{"formula": "orthorhombic La6Hf2Sc", "sg": "No. 71", "xc": "PET-OMat-S (machine-learned potential)", "Hill-averaged shear modulus G_H [GPa]": 14.76, "modulus of elasticity (Hill average) [GPa]": 38.46, "highest Γ-point phonon frequency of the simulation cell [cm^-1]": 145.0, "enthalpy of mixing ΔH_mix from the Immm end members La2Sc and La2Hf [meV atom⁻¹]": -2.655, "ν_VRH": 0.303, "polycrystalline longitudinal elastic wave velocity v_l [km/s]": 2.690}
{"formula": "RhNi2Te6", "sg": "P-31m", "xc": "PET-OMat-S (machine-learned potential)", "Hill-averaged shear modulus G_H [GPa]": 18.61, "modulus of elasticity (Hill average) [GPa]": 49.44, "elastic modulus C11 [GPa]": 105.8, "elastic modulus C12 [GPa]": 45.57, "elastic modulus C13 [GPa]": 30.00, "elastic modulus C33 [GPa]": 49.25}